| Crystal | Symmetry | Method | Result |
|---|---|---|---|
| Ba$_{4}$GeZn$_{3}$ | Pmm2 | r2SCAN | electric field gradient V$_{zz}$ at Ge -4.77 ×10²¹ V/m²; EFG asymmetry (Ge) 0.80; magnitude of C$_{Q}$(Ge) 22.6 MHz; highest Ge NQR frequency 3.56 MHz |
| AsBiIr | P2$_{1}$/c | r2SCAN | electric field gradient V$_{zz}$ at Ir 9.97 ×10²¹ V/m²; EFG asymmetry (Ir) 0.65; magnitude of C$_{Q}$(Ir) 197 MHz; highest Ir NQR frequency 105 MHz |